Calculations on defect complex of an oxygen vacancy and an added hydrogen atom near the a-HfO2/a-SiO2 heterointerface (2.7 angstroms inside the HfO2 (amorphous) from interface 1) with r2SCAN meta-GGA (remark: one site in one model; the passivant doesn't stay bonded at the defect; a nearby site is lower; a lower state of another sort isn't counted; the same calculation in HSE06 missed its lab check) yield a transition level above valence band of amorphous HfO2 (+3/+1) of 1.92 eV.